DFT results

SrAgZn<sub>2</sub>Si<sub>2</sub> (P-3m1, No. 164) by HSE (remark: doubtful: the cell is unstable against strain in DFT) => elastic tensor component C<sub>11</sub> 131.5 GPa, elastic tensor component C<sub>12</sub> 56.29 GPa, elastic tensor component C<sub>13</sub> 38.01 GPa, elastic tensor component C<sub>33</sub> 68.84 GPa, elastic tensor component C<sub>44</sub> -13.73 GPa